Calculated properties

1. cubic SZn, +1.5% equibiaxial strain in (001): Stillinger-Weber (force field) frequency of the lowest Γ-point optical mode (negative values denote imaginary frequencies) 466.9 cm-1
2. Sb2Sn2Sr [P-3m1]: DFT (r2SCAN) density 5.550 g cm⁻³, mean nearest-neighbor separation 3.068 Å, a-axis lattice constant 5.374 Å, cell length c 6.803 Å, avg. NN distance at the Sn site (4 neighbors) 3.084 Å
3. ordered Sn0.25Si0.75C [P3m1]: DFT (PBE) calculated lowest direct bandgap 2.565 eV
4. orthorhombic CrLuO3, +3% equibiaxial strain in (001): hybrid DFT (HSE06) (remark: not the ground state) magnetization M 0.60 Bohr magnetons per atom
5. InN5Sc2Y2 [R3m]: DFT (LDA) calculated E_gap 0.52 eV
6. AlBr6Cs2Cu [Fm-3m]: DFT (LDA) calculated E_gap 0.00 eV
7. CuAu-ordered GaP0.5As0.5 [P-4m2]: SevenNet-0 (machine-learned potential) cell volume per atom 22.1 Å³ per atom
8. CN3Ta4 [R-3m], 5 GPa: DFT (PBEsol) cell volume per atom 10.5 Å³ per atom
9. CrLaO3 [Pnma]: DFT (PBE) (remark: not the ground state) magnetization M 0.60 Bohr magnetons per atom
10. GdRuNiSi2 [I-4m2], +2.25% uniaxial strain along [001], other dimensions held: DFT (PBE) electronic density of states near the Fermi level (within about 0.2 eV) 0.508 states/eV per atom, near-EF spin polarization 0.27 %, largest local spin magnetic moment μ_spin 6.801 μ_B, energy difference ΔE with respect to the unstrained lattice 5.229 meV/atom, axial stress under uniaxial loading (tensile positive) 4.609 GPa
11. NbO8Sc2Ta [P2], ε_[001] = -1.5%, uniaxial: DFT (r2SCAN) maximum first-shell O–neighbour separation r_max 2.208 Å, average Poisson strain 0.462 %
12. ordered W0.75Mo0.25O3 [P4/mmm], -1% equibiaxial strain in (001): SevenNet-0 (machine-learned potential) cell volume per atom 14.1 Å³ per atom